Simulation summary

GGA-PBEsol run on Si(111) slab with H atoms on the remaining surface sites, band of the antisymmetric Ge-H stretch of GeH3 bonded to Si (2 modes per cell) at the reacting site after the step GeH4(g) → GeH3* + H* (at two neighbouring top atoms (bare Si and bare Si)), computational cell 1.2 nm² in area (remark: not checked against measurements; the product may have lower forms) finished: IIR per cell (E ⊥ surface) = 8.0 km/mol
HSE06-D3(BJ) run on amorphous SiO₂ with a surface OH density of 4.1 nm⁻², band of the O-H stretch of hydrogen-bonded OH bonded to Si (the lower in wavenumber of 2 such; one mode per cell), computational cell 1.5 nm² in area (remark: not checked against measurements; one small patch, and a learned potential made the glass) finished: IIR per cell (E ⊥ surface) = 0.1 km/mol